monoclinic Cu2SnTe3 [Cm], point defect Bi_Cu, 1 of 10 replaced; PBEsol; energy of substitution: 1.40 eV